Calculated properties

Task: estimate the HSE06 result for a (100) slab of tetragonal CaPd2Zn2 in I4/mmm (thickness t = 4.1 Å) (remark: doubtful: it includes the strain energy of another functional's geometry).
Answer: specific surface energy 0.95 J m-2

Task: estimate the PBEsol result for the (100) surface of RbLi2F3 in I4/mmm (3.9 Å film).
Answer: specific surface energy 0.39 J m-2

Q: What does r2SCAN give for a (001) slab of tetragonal TiAl in I41/amd (thickness t = 13.1 Å)?
A: The specific surface energy is 1.76 J m-2.

Task: estimate the r2SCAN result for a (010) slab of monoclinic Li3Tl2Br5 in C2/m (thickness t = 4.2 Å).
Answer: specific surface energy 0.18 J m-2

Q: What does r2SCAN give for the (100) surface of BaPd2GeAs in I4/mmm (4.4 Å film)?
A: The specific surface energy is 1.01 J m-2.

Task: estimate the HSE06 result for the (010) surface of PuNiC2 in Amm2 (6.8 Å film) (remark: doubtful: it includes the strain energy of another functional's geometry).
Answer: specific surface energy 1.91 J m-2

Task: estimate the PBEsol result for the (10-10) surface of TaNbN2 in P-62m (10.3 Å film).
Answer: specific surface energy 3.33 J m-2

Task: estimate the r2SCAN result for the (100) surface of CsTiSeS2 in P-1 (10.8 Å film).
Answer: specific surface energy 0.28 J m-2